Simulation summary

Compound & System & Theory & Remark & F 1s binding energy minus that of F bonded to C in gaseous CF₂ [eV] \\
\hline
NH₂/H-terminated Si(100)-(2×1) (one of each per dimer, all NH₂ on the same side of the dimer row) & F atom (in CHF2; bonded to C; accepting an H bond from N; one of 2 alike) of reacted CF2 (turned into CHF2 (with H from the slab, on N)), coverage = 0.85/nm2 & PBEsol ΔSCF on r2SCAN+rVV10 geometries & not checked against measurements; other products may be lower & -4.52 \\